When Cs3TlCl6 (P21/c) is calculated with r²SCAN+rVV10 shifted to the HSE06 gap, the direct optical absorption onset E_onset at 1 μm⁻¹ is 4.09 eV, the calculated absorption threshold measured from the band-gap energy is 0.18 eV, the direct optical absorption onset E_onset at 10 μm⁻¹ is 4.24 eV, the direct absorption coefficient at 589 nm is 0.00 per μm and the η_max of an ideal 0.5 μm thick solar cell (direct transitions only) is 0.0 %. We ran r²SCAN+U shifted to the HSE06 gap on tetragonal SrCdMnF6 (P4_2nm, #102) and found that its direct optical absorption onset E_onset at 1 μm⁻¹ is 4.96 eV, its calculated absorption threshold measured from the band-gap energy is 1.00 eV, its direct optical absorption onset E_onset at 10 μm⁻¹ is 7.62 eV, its direct absorption coefficient at 589 nm is 0.00 per μm and its η_max of an ideal 0.5 μm thick solar cell (direct transitions only) is 0.0 %. We ran r²SCAN+rVV10 shifted to the HSE06 gap on orthorhombic Pd(IO3)2 (Pbca, #61) and found that its direct optical absorption onset E_onset at 1 μm⁻¹ is 3.06 eV, its calculated absorption threshold measured from the band-gap energy is 0.21 eV, its direct optical absorption onset E_onset at 10 μm⁻¹ is 3.75 eV, its direct absorption coefficient at 589 nm is 0.00 per μm and its η_max of an ideal 0.5 μm thick solar cell (direct transitions only) is 3.7 %. When C17H15BrOS (P21) is calculated with r²SCAN+rVV10 shifted to the HSE06 gap, the direct optical absorption onset E_onset at 1 μm⁻¹ is 3.40 eV, the calculated absorption threshold measured from the band-gap energy is 0.09 eV, the direct optical absorption onset E_onset at 10 μm⁻¹ is 3.42 eV, the direct absorption coefficient at 589 nm is 0.00 per μm and the η_max of an ideal 0.5 μm thick solar cell (direct transitions only) is 1.3 %. We ran r²SCAN shifted to the HSE06 gap on monoclinic NaLi2SiF8 (P2/m, #10) and found that its direct optical absorption onset E_onset at 1 μm⁻¹ is 4.02 eV, its calculated absorption threshold measured from the band-gap energy is 0.23 eV, its direct optical absorption onset E_onset at 10 μm⁻¹ is 5.27 eV, its direct absorption coefficient at 589 nm is 0.00 per μm and its η_max of an ideal 0.5 μm thick solar cell (direct transitions only) is 0.0 %. We ran r²SCAN shifted to the HSE06 gap on Ca2Ag3TaO6 (C2/m) and found that its direct optical absorption onset E_onset at 1 μm⁻¹ is 3.46 eV, its calculated absorption threshold measured from the band-gap energy is 0.23 eV, its direct optical absorption onset E_onset at 10 μm⁻¹ is 4.29 eV, its direct absorption coefficient at 589 nm is 0.00 per μm and its η_max of an ideal 0.5 μm thick solar cell (direct transitions only) is 1.6 %. When La3RhO6 (R-3) is calculated with r²SCAN shifted to the HSE06 gap, the direct optical absorption onset E_onset at 1 μm⁻¹ is 3.37 eV, the calculated absorption threshold measured from the band-gap energy is 0.10 eV, the direct optical absorption onset E_onset at 10 μm⁻¹ is 3.95 eV, the direct absorption coefficient at 589 nm is 0.00 per μm and the η_max of an ideal 0.5 μm thick solar cell (direct transitions only) is 1.4 %. We ran r²SCAN shifted to the HSE06 gap + SOC on tetragonal Rb2HgI2F2 (I4/mmm, #139) and found that its direct optical absorption onset E_onset at 1 μm⁻¹ is 3.21 eV, its calculated absorption threshold measured from the band-gap energy is 0.35 eV, its direct optical absorption onset E_onset at 10 μm⁻¹ is 3.97 eV, its direct absorption coefficient at 589 nm is 0.00 per μm and its η_max of an ideal 0.5 μm thick solar cell (direct transitions only) is 3.4 %. We ran r²SCAN shifted to the HSE06 gap on tetragonal BaCu2F8 (I422, #97) and found that its direct optical absorption onset E_onset at 1 μm⁻¹ is 4.15 eV, its calculated absorption threshold measured from the band-gap energy is 0.08 eV, its direct optical absorption onset E_onset at 10 μm⁻¹ is 4.27 eV, its direct absorption coefficient at 589 nm is 0.00 per μm and its η_max of an ideal 0.5 μm thick solar cell (direct transitions only) is 0.0 %. We ran r²SCAN+U shifted to the HSE06 gap on triclinic SrCr2(P2O7)2 (P-1, #2) and found that its direct optical absorption onset E_onset at 1 μm⁻¹ is 5.07 eV, its calculated absorption threshold measured from the band-gap energy is 0.49 eV, its direct optical absorption onset E_onset at 10 μm⁻¹ is 6.58 eV, its direct absorption coefficient at 589 nm is 0.00 per μm and its η_max of an ideal 0.5 μm thick solar cell (direct transitions only) is 0.0 %. We ran r²SCAN shifted to the HSE06 gap on Rb3Li2F5 (I4/mmm) and found that its direct optical absorption onset E_onset at 1 μm⁻¹ is 8.44 eV, its calculated absorption threshold measured from the band-gap energy is 0.20 eV, its direct optical absorption onset E_onset at 10 μm⁻¹ is 9.73 eV, its direct absorption coefficient at 589 nm is 0.00 per μm and its η_max of an ideal 0.5 μm thick solar cell (direct transitions only) is 0.0 %. When maleevite (BaSi2B2O8) is calculated with r²SCAN shifted to the HSE06 gap, the direct optical absorption onset E_onset at 1 μm⁻¹ is 8.42 eV, the calculated absorption threshold measured from the band-gap energy is 0.90 eV, the direct optical absorption onset E_onset at 10 μm⁻¹ is 8.80 eV, the direct absorption coefficient at 589 nm is 0.00 per μm and the η_max of an ideal 0.5 μm thick solar cell (direct transitions only) is 0.0 %. We ran r²SCAN+rVV10 shifted to the HSE06 gap on triclinic C16H38N4O4 (P-1, #2) and found that its direct optical absorption onset E_onset at 1 μm⁻¹ is 7.16 eV, its calculated absorption threshold measured from the band-gap energy is 0.02 eV, its direct optical absorption onset E_onset at 10 μm⁻¹ is 7.40 eV, its direct absorption coefficient at 589 nm is 0.00 per μm and its η_max of an ideal 0.5 μm thick solar cell (direct transitions only) is 0.0 %. We ran r²SCAN shifted to the HSE06 gap on monoclinic Cs2SiH4F2 (C2/m, #12) and found that its direct optical absorption onset E_onset at 1 μm⁻¹ is 4.91 eV, its calculated absorption threshold measured from the band-gap energy is 0.46 eV, its direct optical absorption onset E_onset at 10 μm⁻¹ is 5.65 eV, its direct absorption coefficient at 589 nm is 0.00 per μm and its η_max of an ideal 0.5 μm thick solar cell (direct transitions only) is 0.0 %. We ran r²SCAN shifted to the HSE06 gap on orthorhombic Li2Mg3F8 (Cmce, #64) and found that its direct optical absorption onset E_onset at 1 μm⁻¹ is 9.46 eV, its calculated absorption threshold measured from the band-gap energy is 0.12 eV, its direct optical absorption onset E_onset at 10 μm⁻¹ is 10.14 eV, its direct absorption coefficient at 589 nm is 0.00 per μm and its η_max of an ideal 0.5 μm thick solar cell (direct transitions only) is 0.0 %. We ran r²SCAN shifted to the HSE06 gap on monoclinic HoP3O9 (Cc, #9) (remark: 4f levels left out) and found that its direct optical absorption onset E_onset at 1 μm⁻¹ is 8.65 eV, its calculated absorption threshold measured from the band-gap energy is 1.01 eV, its direct optical absorption onset E_onset at 10 μm⁻¹ is 8.94 eV, its direct absorption coefficient at 589 nm is 0.00 per μm and its η_max of an ideal 0.5 μm thick solar cell (direct transitions only) is 0.0 %.